Calculated properties

[the Wannier-Mott model (on r²SCAN's masses and permittivity)] Mg2ZnP2 [#156] (remark: by the Wannier-Mott model): calculated binding energy of the exciton that the optical gap counts = 0.02 eV
[the Wannier-Mott model (on r²SCAN's masses and permittivity)] cubic BaSnO3 (remark: by the Wannier-Mott model): calculated binding energy of the exciton that the optical gap counts = 0.11 eV
[the Wannier-Mott model (on r²SCAN's masses and permittivity)] CuMg2GaS4 [#82] (remark: by the Wannier-Mott model): calculated binding energy of the exciton that the optical gap counts = 0.11 eV
[the Wannier-Mott model (on r²SCAN's masses and permittivity)] K2Ag2SnSe4 [#13] (remark: by the Wannier-Mott model): calculated binding energy of the exciton that the optical gap counts = 0.07 eV